* Ga₂BAs₃ (space group #44): r2SCAN lowest optical-branch frequency at the BZ center (negative for an imaginary mode) 85.17 cm⁻¹, lattice thermal conductivity at 300 K, averaged over x, y and z 36.76 W/m-K, average κL at 300 K (isotopically pure) 37.86 W/m-K
* NaRa₂O₆Cl (space group #225): r2SCAN lowest optical-branch frequency at the BZ center (negative for an imaginary mode) 98.91 cm⁻¹, mean high-frequency relative permittivity 3.667, directionally averaged long-wavelength refractive index 1.915, birefringence n∥ − n⊥ relative to the optic axis 0.000
* wurtzite CdTe (space group #186), [112̄0], [11̄00] shear strain component = +1.5%: bond-order (force field) lowest optical-branch frequency at the BZ center (negative for an imaginary mode) 46.19 cm⁻¹
* Li3TeH (space group Pm-3m): r2SCAN lowest optical-branch frequency at the BZ center (negative for an imaginary mode) 173.7 cm⁻¹, mean high-frequency relative permittivity 5.541, directionally averaged long-wavelength refractive index 2.354, birefringence n∥ − n⊥ relative to the optic axis 0.000